DD-r²SCAN gives Cr(i) in diamond cubic Si (No. 227) (lowest formation energy configuration for each q) a principal value of the isotropic elastic dipole tensor, P, for q = +1 and E_F = E_VBM (positive = expansive) of 5.1 eV.

r²SCAN gives Ca(i) in α-Ge (in the lowest-energy configuration along its migration path) (remark: this method missed its lab check) a principal value of the isotropic elastic dipole tensor, P, for q = +2 and E_F = E_VBM (positive = expansive) of 13.8 eV.

HSE06 gives Au(C) in cubic diamond (C) (lowest formation energy configuration for each q) a one third of the trace of the isotropic elastic dipole tensor, Tr(P)/3, in the 0 charge state (positive if the defect expands the lattice) of 44.9 eV.

RPBE gives Ge on Al's site in Al (Fm-3m) (remark: the same calculation in PBEsol missed its lab check) a principal value of the isotropic elastic dipole tensor, P (positive = expansive) of 1.2 eV.

r²SCAN gives Ar(i) in zinc blende GeSi (ordered alloy, at the energy minimum of the migration path) (remark: not checked against measurements) a one third of the trace of the isotropic elastic dipole tensor, Tr(P)/3, in the 0 charge state (positive if the defect expands the lattice) of 14.3 eV.

r²SCAN gives Si(Al) in CsCl-type AlNi (remark: not checked against measurements) a principal value of the isotropic elastic dipole tensor, P (positive = expansive) of -2.3 eV.

PBEsol gives Ni(Rh) in fcc Rh (remark: this method missed its lab check) a principal value of the isotropic elastic dipole tensor, P (positive = expansive) of -4.7 eV.

RPBE predicts that Ta(Au) in face-centered cubic Au (remark: the same calculation in PBEsol missed its lab check) has a principal value of the isotropic elastic dipole tensor, P (positive = expansive) of -0.3 eV.

r²SCAN gives Mo on Si's site in 3C-SiC (F-43m) (in its lowest form at each charge) (remark: not checked against measurements) a principal value of the isotropic elastic dipole tensor, P, for q = +2 and E_F = E_VBM (positive = expansive) of 7.6 eV.

RPBE predicts that Ge(Ir) in face-centered cubic Ir (remark: the same calculation in PBEsol missed its lab check) has a principal value of the isotropic elastic dipole tensor, P (positive = expansive) of 1.1 eV.

PBEsol predicts that Ga(Ru) in B2 AlRu (No. 221) (remark: not checked against measurements) has a principal value of the isotropic elastic dipole tensor, P (positive = expansive) of 3.9 eV.

RPBE gives Sb(Ni) in CaF2-type NiSi2 (remark: not checked against measurements) a principal value of the isotropic elastic dipole tensor, P (positive = expansive) of 24.5 eV.